DFT-HSE06 predicts that Cs4RbNaSb2 (P-6m2) has a computed least direct gap of 0.88 eV, a computed band gap with spin-orbit coupling of 0.56 eV and a computed least direct gap with spin-orbit coupling of 0.70 eV.